Compound	Symmetry	Functional	Result
Sc$_4$GeSiN$_2$	P-6m2, #187	DFT-r2SCAN	electron occupation of the 3d subshell per scandium atom 1.7; E$_F$-referenced center of mass of the occupied Sc 3d partial DOS -2.80 eV; electron occupation of the 4s subshell per germanium atom 1.5; E$_F$-referenced center of mass of the occupied Ge 4s partial DOS -8.46 eV; electron occupation of the 4p subshell per germanium atom 3.0; E$_F$-referenced center of mass of the occupied Ge 4p partial DOS -2.61 eV
La$_2$MnSnO$_6$	R-3, #148	r2SCAN+U	electron occupation of the 5d subshell per lanthanum atom 1.2; centroid of the occupied La 5d PDOS (E$_{VBM}$ = 0) -4.13 eV; electron occupation of the 4f subshell per lanthanum atom 0.2; centroid of the occupied La 4f PDOS (E$_{VBM}$ = 0) -3.36 eV; electron occupation of the 3d subshell per manganese atom 5.2; centroid of the occupied Mn 3d PDOS (E$_{VBM}$ = 0) -2.61 eV
Sc4PdCu2In	R-3m	DFT-r2SCAN	electron occupation of the 3d subshell per scandium atom 1.9; E$_F$-referenced center of mass of the occupied Sc 3d partial DOS -1.96 eV; electron occupation of the 4d subshell per palladium atom 9.3; E$_F$-referenced center of mass of the occupied Pd 4d partial DOS -3.85 eV; electron occupation of the 3d subshell per copper atom 9.7; E$_F$-referenced center of mass of the occupied Cu 3d partial DOS -3.16 eV
Mg2Au4ZnIn	R-3m	DFT-r2SCAN	electron occupation of the 5d subshell per gold atom 9.8; E$_F$-referenced center of mass of the occupied Au 5d partial DOS -5.11 eV; electron occupation of the 3d subshell per zinc atom 10; E$_F$-referenced center of mass of the occupied Zn 3d partial DOS -7.79 eV; electron occupation of the 5s subshell per indium atom 1.5; E$_F$-referenced center of mass of the occupied In 5s partial DOS -6.18 eV
Ba2UNbO6	C2/m	r2SCAN+U	electron occupation of the 5p subshell per barium atom 5.9; E$_F$-referenced center of mass of the occupied Ba 5p partial DOS -14.58 eV; electron occupation of the 6d subshell per uranium atom 1.6; E$_F$-referenced center of mass of the occupied U 6d partial DOS -6.12 eV; electron occupation of the 5f subshell per uranium atom 2.8; E$_F$-referenced center of mass of the occupied U 5f partial DOS -2.29 eV
ScMnPdPt	Pmmm, #47	DFT-r2SCAN	electron occupation of the 5d subshell per platinum atom 9.0; E$_F$-referenced center of mass of the occupied Pt 5d partial DOS -3.89 eV
RaSrBiI	R3m, #160	r2SCAN+rVV10	electron occupation of the 6s subshell per bismuth atom 1.8; centroid of the occupied Bi 6s PDOS (E$_{VBM}$ = 0) -9.09 eV; electron occupation of the 6p subshell per bismuth atom 5.0; centroid of the occupied Bi 6p PDOS (E$_{VBM}$ = 0) -0.58 eV; electron occupation of the 5p subshell per iodine atom 5.7; centroid of the occupied I 5p PDOS (E$_{VBM}$ = 0) -3.94 eV
C$_{10}$H$_{11}$N$_3$O$_2$	P-1, #2	r2SCAN+rVV10	electron occupation of the 2p subshell per nitrogen atom 2.9; centroid of the occupied N 2p PDOS (E$_{VBM}$ = 0) -6.39 eV
GaTeS3	P21/c	r2SCAN+rVV10	electron occupation of the 3p subshell per sulfur atom 4.5; centroid of the occupied S 3p PDOS (E$_{VBM}$ = 0) -2.49 eV
C11H11N9O3	P-1	r2SCAN+rVV10	electron occupation of the 2p subshell per nitrogen atom 3.5; centroid of the occupied N 2p PDOS (E$_{VBM}$ = 0) -4.74 eV
Rh2PdInB	P4/mmm	DFT-r2SCAN	electron occupation of the 5p subshell per indium atom 1.8; E$_F$-referenced center of mass of the occupied In 5p partial DOS -3.64 eV; electron occupation of the 2p subshell per boron atom 2.3; E$_F$-referenced center of mass of the occupied B 2p partial DOS -4.92 eV
MgIn$_6$Bi	C2/m, #12	DFT-r2SCAN	electron occupation of the 5s subshell per indium atom 1.3; E$_F$-referenced center of mass of the occupied In 5s partial DOS -5.10 eV; electron occupation of the 5p subshell per indium atom 1.9; E$_F$-referenced center of mass of the occupied In 5p partial DOS -3.02 eV; electron occupation of the 6s subshell per bismuth atom 1.7; E$_F$-referenced center of mass of the occupied Bi 6s partial DOS -10.90 eV